Computed values

LiSr8Mn15Sb16 in Cm; r2SCAN+rVV10; formation energy from the elements -0.7 eV/atom
Pd2InSe3 in P-3m1; r²SCAN; formation energy from the elements -0.5 eV/atom
Hf3Cu4 in I4/mmm, tetragonal; r²SCAN; formation energy from the elements -0.2 eV/atom
Ba4In2Te2Se5 in Pnma, orthorhombic; r2SCAN+rVV10; formation energy from the elements -1.5 eV/atom